Computed values

According to HSE06, HfTa3WC5 (I4mm) has a calculated band gap E_g of 0.0 eV.
According to HSE06, the (10-10) surface of Hf2Se (P63/mmc) (11.8 Å film) has a calculated band gap E_g of 0.0 eV.